First-principles data

Formula; Symmetry; System; Functional; Average nearest-neighbour interatomic distance [Å]; Distance from silicon to the closest atom in its first coordination shell [Å]; Maximum first-shell bond length around silicon [Å]
GeSi₂N₄; Pm, monoclinic; under biaxial strain of +1% in the (100) plane, other dimensions fixed; PBEsol; 1.765; 1.734; 1.784